{"compound": "MgSnAs2", "space_group": "R3m", "system": "(11-20) surface, 4.3 Å film", "method": "PBEsol", "surface energy per unit area [J m⁻²]": 0.5}
{"compound": "Co1 Ni2 Si6", "space_group": "Immm", "system": "neutral missing Si atom (next to 2 Co and 2 Ni), pure-element reservoirs, 36-atom supercell", "method": "PET-OMat-S (machine-learned potential)", "defect formation energy [eV]": 1.7}
{"compound": "Al1 C4 Hf1 Zr2", "space_group": "Pmmm", "system": "neutral antisite Al on the Hf sublattice, pure-element reservoirs, 32-atom supercell", "method": "r²SCAN", "defect formation energy [eV]": 4.1}
{"compound": "B1 C1 Sc1", "space_group": "P6_3/mmc", "method": "PET-OMat-S (machine-learned potential)", "cell volume per atom [Å³ per atom]": 9}
{"compound": "rock-salt BaS", "space_group": "Fm-3m", "system": "(110) surface, 4.4 Å film", "method": "PBE", "theoretical Eg^dir [eV]": 2.534, "observed": "bulk BaS (NaCl structure, Fm-3m): smallest direct gap 3.94 eV (2 K, at X)"}
{"compound": "rhombohedral CsGeCl3(11-20) surface", "system": "film 11.6 angstroms in thickness", "method": "SevenNet-l3i5+D3(BJ) (machine-learned potential)", "surface energy per unit area [J m⁻²]": 0.2}
{"compound": "Cd1 Cl4 Mn1", "space_group": "P2/m", "system": "2D sheet, 2 layers thick", "method": "r2SCAN+rVV10", "maximum site-projected spin moment [μB]": 4.535}
{"compound": "LiBi", "space_group": "P4/mmm", "system": "(110) surface, 11.8 Å film", "method": "PBEsol", "surface energy per unit area [J m⁻²]": 0.4}
{"compound": "w-BN(10-10) surface", "space_group": "P6_3mc", "system": "film 13.2 angstroms in thickness", "method": "HSE06", "E_vac − E_CBM [eV]": 2.0, "observed": "BN (cubic, F-43m): electron affinity -0.3 eV"}
{"compound": "Au1 Zn1(10-10) surface", "space_group": "P6_3/mmc", "system": "film 3.4 angstroms in thickness", "method": "RPBE", "N(E) within ~0.2 eV of EF [states/eV per atom]": 0.376}
{"compound": "ordered Cs0.5Rb2.5OBr", "space_group": "I4/mmm", "method": "MACE-MPA-0 (machine-learned potential)", "compression modulus [GPa]": 19}
{"compound": "ordered Hf0.75Zr0.25N(100) surface", "space_group": "Imm2", "system": "film 4.7 angstroms in thickness", "method": "LDA", "mean nearest-neighbor separation [angstrom]": 2.082, "film thickness measured between the outermost atomic centers [angstrom]": 3.020, "minimum atomic pair distance r_min [angstrom]": 2.025}